DFT results

## Ga2AlBN4 (P-42m)
r²SCAN results
formation energy: -0.9 eV per atom

## Sr2Zn3O5 (Immm)
PBEsol results
formation energy: -1.9 eV per atom